DFT results

MgZnO₂(Pmc21):Al_Zn 12.5%, 2.6×10²¹ cm⁻³, ordered alloy, periodically repeated neutral dopants, lattice constants fixed at the undoped r2SCAN values, no SOC; TASK on r²SCAN geometries (remark: the same calculation in HSE06 missed its lab check); Fermi level above the valence band edge: 5.149 eV; rise of the absorption edge: 1.397 eV; optical effective mass of the electrons: 0.603 m_e; unscreened plasma energy: 2.46 eV
cubic ZnS (F-43m) with Cl on 6.25% of the S sites (1.6×10²¹ cm⁻³), periodic array of neutral dopants, at the undoped r2SCAN lattice, no spin-orbit coupling; LAK on r²SCAN geometries (remark: the same calculation in HSE06 missed its lab check; the sampled k-points may miss some valleys); Fermi level above the valence band edge: 4.156 eV; rise of the absorption edge: 1.113 eV
bromine-doped P6₃mc ZnO with 1.39% substitution on the oxygen sublattice (5.9×10²⁰ dopant atoms/cm³), periodic dopants in the neutral charge state, lattice vectors of the r2SCAN-relaxed undoped host, spin-orbit effects omitted; LAK on r²SCAN geometries (remark: the same calculation in HSE06 missed its lab check); Fermi level above the valence band edge: 2.312 eV; rise of the absorption edge: 0.937 eV; optical effective mass of the electrons: 0.398 m_e; unscreened plasma energy: 1.43 eV
Sb-doped InGaZnO₄ (R3m, 11.1% of Zn sites substituted, 1.4×10²¹ cm⁻³), crystalline, separate Ga and Zn layers, periodic dopants (q = 0, site sym. m), undoped r2SCAN cell, w/o SOC; TASK on r²SCAN geometries (remark: the same calculation in HSE06 missed its lab check; another form is close in energy, and other methods may prefer it); Fermi level above the valence band edge: 4.100 eV; rise of the absorption edge: 1.444 eV; optical effective mass of the electrons: 0.521 m_e; unscreened plasma energy: 1.90 eV
rutile-phase GeO₂ (space group P42/mnm) with 4.17% of the Ge atoms replaced by W (1.5×10²¹ cm⁻³), supercell with periodic neutral dopants, lattice constants from r2SCAN for the undoped host, mmm site, no spin-orbit; r²SCAN (remark: the same calculation in HSE06 missed its lab check; another form is close in energy, and other methods may prefer it; the band is ill-defined, so it's taken as rigid; dopant states pin the Fermi level, so the carrier count is an estimate); Fermi level above the valence band edge: 2.858 eV; rise of the absorption edge: 0.426 eV
ZnO (P63mc) with V on 2.78% of the Zn sites (1.2×10²¹ cm⁻³), periodic array of neutral dopants, at the undoped r2SCAN lattice, no spin-orbit coupling; TASK on r²SCAN geometries (remark: the same calculation in HSE06 missed its lab check); Fermi level above the valence band edge: 3.160 eV; rise of the absorption edge: 1.226 eV; optical effective mass of the electrons: 0.495 m_e; unscreened plasma energy: 1.81 eV
diamond (Fd-3m) with Sb on 3.12% of the C sites (5.5×10²¹ cm⁻³), periodic array of neutral dopants, at the undoped r2SCAN lattice, no spin-orbit coupling; HSE06 on r²SCAN geometries (remark: this method missed its lab check; the Fermi level is uncertain); Fermi level above the valence band edge: 5.190 eV
β-Ga2O3 (C2/m) with Re on 8.33% of the Ga sites (3.2×10²¹ cm⁻³), periodic array of neutral dopants, site beside 6 O, at the undoped r2SCAN lattice, no spin-orbit coupling; r²SCAN (remark: the same calculation in HSE06 missed its lab check; dopant states pin the Fermi level, so the carrier count is an estimate); Fermi level above the valence band edge: 3.880 eV; rise of the absorption edge: 0.898 eV
InGaZnO₄ (R3m) with [Sc_Zn] = 7.7×10²⁰ cm⁻³ (6.25% of all Zn sites), Ga and Zn ordered into separate layers, periodic impurities in the neutral charge state, lattice vectors from r2SCAN before doping, SOC off; r²SCAN (remark: the same calculation in HSE06 missed its lab check); Fermi level above the valence band edge: 2.805 eV; rise of the absorption edge: 1.064 eV; optical effective mass of the electrons: 0.396 m_e; unscreened plasma energy: 1.63 eV
InGaZnO4 (R3m) with Ta on 6.25% of the Zn sites (7.7×10²⁰ cm⁻³), crystal with Ga and Zn in separate layers, periodic array of neutral dopants, at the undoped r2SCAN lattice, site symmetry m, no spin-orbit coupling; LAK on r²SCAN geometries (remark: the same calculation in HSE06 missed its lab check); Fermi level above the valence band edge: 3.655 eV; rise of the absorption edge: 1.686 eV; optical effective mass of the electrons: 0.617 m_e; unscreened plasma energy: 2.27 eV
Zn₂SnO₄ (P₄₁₂₂) with 1.56% of the O atoms replaced by F (7.7×10²⁰ cm⁻³), dopants neutral and periodically repeated, neighbours 3 Zn and 1 Sn, cell held at the undoped r2SCAN lattice, Wyckoff site symmetry 1, SOC off; TASK on r²SCAN geometries (remark: the same calculation in HSE06 missed its lab check; another form is close in energy, and other methods may prefer it); Fermi level above the valence band edge: 3.706 eV; rise of the absorption edge: 0.805 eV; optical effective mass of the electrons: 0.419 m_e; unscreened plasma energy: 1.59 eV
heavily As-doped Si₃Ge (P-4m2) with 0.521% substitution on the Si sublattice (1.9×10²⁰ cm⁻³), ordered alloy, charge-neutral dopants repeated periodically, Si_2Ge_2-coordinated site, cell at the pristine-host r2SCAN lattice, site symmetry mm2 (C2v), spin-orbit omitted; LAK on r²SCAN geometries (remark: the same calculation in HSE06 missed its lab check; another form is close in energy, and other methods may prefer it; the sampled k-points may miss some valleys); Fermi level above the valence band edge: 1.113 eV; optical effective mass of the electrons: 0.458 m_e; unscreened plasma energy: 0.753 eV
3C-SiC (space group F-43m) doped with 1.5×10²¹ cm⁻³ S occupying 3.12% of the C sites, periodic dopants in the neutral charge state, lattice vectors of the r2SCAN-relaxed undoped host, spin-orbit effects omitted; LAK on r²SCAN geometries (remark: the same calculation in HSE06 missed its lab check; the Fermi level is uncertain); Fermi level above the valence band edge: 2.727 eV
β-Ga2O3 (C2/m) with Ta on 4.17% of the Ga sites (1.6×10²¹ cm⁻³), periodic array of neutral dopants, site beside 6 O, at the undoped r2SCAN lattice, site symmetry m, no spin-orbit coupling; r²SCAN (remark: the same calculation in HSE06 missed its lab check); Fermi level above the valence band edge: 4.391 eV; rise of the absorption edge: 1.438 eV; optical effective mass of the electrons: 0.503 m_e; unscreened plasma energy: 2.09 eV
In2O3 (Ia-3) with Zr on 1.56% of the In sites (4.8×10²⁰ cm⁻³), periodic array of neutral dopants, site beside 6 O, at the undoped r2SCAN lattice, site symmetry 2, no spin-orbit coupling; TASK on r²SCAN geometries (remark: the same calculation in HSE06 missed its lab check; another form is close in energy, and other methods may prefer it); Fermi level above the valence band edge: 3.440 eV; rise of the absorption edge: 0.783 eV; optical effective mass of the electrons: 0.351 m_e; unscreened plasma energy: 1.37 eV
AlP (space group F-43m) doped with 7.6×10²⁰ cm⁻³ S occupying 3.12% of the P sublattice, periodic dopants in the neutral charge state, lattice vectors of the r2SCAN-relaxed undoped host, spin-orbit effects omitted; TASK on r²SCAN geometries (remark: the same calculation in HSE06 missed its lab check); Fermi level above the valence band edge: 2.838 eV; optical effective mass of the electrons: 0.402 m_e; unscreened plasma energy: 1.62 eV
orthorhombic MgZnO₂ (Pmc2₁) doped with Si at 3.12% of the Zn sites, i.e. 6.6×10²⁰ Si per cm³, ordered alloy, periodically repeated neutral dopants, lattice constants fixed at the undoped r2SCAN values, no SOC; TASK on r²SCAN geometries (remark: the same calculation in HSE06 missed its lab check); Fermi level above the valence band edge: 4.652 eV; rise of the absorption edge: 0.882 eV; optical effective mass of the electrons: 0.513 m_e; unscreened plasma energy: 1.89 eV
wz-CdSe (P6_3mc) with 2.78% I substitution on the Se sublattice, 4.9×10²⁰ cm⁻³, periodic doping, neutral charge state, lattice vectors held at pristine r2SCAN+rVV10 values, SOC off; r²SCAN (remark: the same calculation in HSE06 missed its lab check); Fermi level above the valence band edge: 2.214 eV; rise of the absorption edge: 1.238 eV; optical effective mass of the electrons: 0.334 m_e; unscreened plasma energy: 1.42 eV